Computed values

Calculations on Te substituting for P (6-fold site) in Mo2P3 (space group P-6m2) (1 in 21) with r²SCAN yield a density of states within about 0.4 eV of the Fermi level of 0.273 states/eV per atom.